Cu as an interstitial at the interface of CoSi2(001) on Si(001), sevenfold (1.69×10¹⁴ per cm²) was studied in r2SCAN meta-GGA (remark: another sort of site lies lower; a lone dopant may differ; an idealized interface; this method failed its lab check), where its electron barrier change due to interface doping, ΦBn(doped) − ΦBn(clean) equals 0.00 eV.
Within r2SCAN+rVV10, a film of Ni(111) on Bi2O3(−101) is found to have an interface spacing of 2.06 Å.
monolayer MoSe2 stacked on monolayer ZrS2 was studied in HSE06 with r2SCAN's spin-orbit shift, where its calculated energy gap of ZrS2 equals 1.981 eV and its calculated energy gap of MoSe2 equals 1.795 eV.
a Ba3V2O8(01-12) [R-3m]/YScO3(001) [Pnma] stack was studied in r2SCAN+rVV10 with HSE06 band edges, where its valence band offset of Ba3V2O8 with respect to YScO3 equals -1.40 eV and its conduction band offset of Ba3V2O8 with respect to YScO3 equals -2.36 eV.